First-principles data

With DFT-PBE, we obtain for Nb2O5 in Cm, No. 8 a hole effective mass (harmonic mean over directions) of 2.033 m_0.